Computed values

Crystal, Method, Remark, Result
Fm-3m Pt(111) on a Pm-3n Nb3Te(111) substrate, r²SCAN+rVV10, -, work of separation 4.93 J/m²; shortest distance across 2.58 Å; contact potential 2.19 eV
I-42d CuGaTe2(110) on a P-62m SrAs(10-10) substrate, r²SCAN+rVV10, -, work of separation 1.04 J/m²; shortest distance across 2.43 Å; interface dipole 1.78 eV
P6/mmm YSi2(11-20) on a P63mc InN(10-10) substrate, r²SCAN+rVV10, this method failed a lab check: work of separation, work of separation 1.70 J/m²
Cmcm Hf3AlN(001) on an Im-3m Nb(110) substrate, r²SCAN+rVV10, -, work of separation 3.68 J/m²; shortest distance across 2.63 Å; contact potential -0.748 eV
"I4/mmm TiH2(101) on a Fm-3m Cu(111) substrate, lattice match 3", r²SCAN+rVV10, -, work of separation 2.35 J/m²; shortest distance across 1.74 Å; contact potential -0.746 eV
Im-3m Cr(100) on a Fm-3m TiC(100) substrate, r²SCAN+rVV10, -, work of separation 4.24 J/m²; shortest distance across 2.00 Å; contact potential -0.734 eV
P-3m1 NiTe2(0001) on P-1 HfZrO4(101) [baddeleyite (-101)], r²SCAN+rVV10, this method failed a lab check: work of separation, work of separation 0.513 J/m²
I4/mmm Ba4Sb2O(101) on a Fm-3m KI(100) substrate, r²SCAN+rVV10, -, work of separation 0.406 J/m²; shortest distance across 2.85 Å; interface dipole -0.976 eV
P63/mmc MoSe2(0001) on Fm-3m GeTe(111), r²SCAN+rVV10, -, work of separation 0.330 J/m²; shortest distance across 3.13 Å; interface dipole -0.0427 eV
"Fm-3m Pt(110) on a Pm-3m TmAu(110) substrate, lattice match 4", r²SCAN+rVV10, -, work of separation 4.61 J/m²; shortest distance across 2.64 Å; contact potential 1.84 eV
P63/mmc WSe2(0001) on a C2/m AlWO4(20-1) substrate, r²SCAN+rVV10, -, work of separation 0.337 J/m²; shortest distance across 2.97 Å; interface dipole -0.502 eV
Im-3m Na(110) on a Fm-3m Pb(111) substrate, r²SCAN+rVV10, -, work of separation 0.769 J/m²; shortest distance across 3.12 Å; contact potential -0.766 eV
Fm-3m Al(100) on an I4/mmm Mn3Ga(001) substrate, r²SCAN+rVV10, -, work of separation 3.58 J/m²; shortest distance across 2.53 Å; contact potential 0.0970 eV
Ia-3 Gd2O3(110) on a Fd-3m Si(110) substrate, r²SCAN+rVV10, -, work of separation 2.07 J/m²; shortest distance across 1.70 Å; interface dipole -3.39 eV
P-6m2 WC(11-20) on a Fm-3m Au(111) substrate, r²SCAN+rVV10, -, work of separation 3.08 J/m²; shortest distance across 2.44 Å; contact potential -0.522 eV
Pm-3m LuMg(110) on a Fm-3m CoSi2(110) substrate, r²SCAN+rVV10, -, work of separation 3.90 J/m²; shortest distance across 2.65 Å; contact potential -1.16 eV
I-42d CuBSe2(101) on a F-43m AlP(110) substrate, r²SCAN+rVV10, -, work of separation 1.26 J/m²; shortest distance across 2.16 Å; interface dipole -0.147 eV
R-3c LaCuO3(10-14) on a Fd-3m TiW(110) [bcc (110)] substrate, r²SCAN+rVV10, -, work of separation 6.36 J/m²; shortest distance across 1.90 Å; contact potential 1.29 eV
P63/mmc Er(10-11) on a Pmmn TaNi3(100) substrate, r²SCAN+rVV10, -, work of separation 3.74 J/m²; shortest distance across 2.49 Å; contact potential -1.69 eV
P-3m1 BaMg2P2(0001) on a P-3m1 Pr2O3(0001) substrate, r²SCAN+rVV10, -, work of separation 1.13 J/m²; shortest distance across 2.00 Å; interface dipole 0.279 eV
P21/c BaO2H2(001) on P63mc GaN(10-10), r²SCAN+rVV10, -, work of separation 1.41 J/m²; shortest distance across 1.91 Å; interface dipole -2.77 eV
P42/mnm RuO2(100) on Fm-3m HfC(100), r²SCAN+rVV10, -, work of separation 1.86 J/m²; shortest distance across 1.46 Å; contact potential 1.53 eV
R-3c Al2O3(0001) on a P-3m1 TiS2(0001) substrate, r²SCAN+rVV10, -, work of separation 0.629 J/m²; shortest distance across 2.50 Å; interface dipole -0.684 eV
P4132 Mo3Al2C(100) on a P6/mmm BaAg5(0001) substrate, r²SCAN+rVV10, -, work of separation 2.44 J/m²; shortest distance across 2.21 Å; contact potential 0.174 eV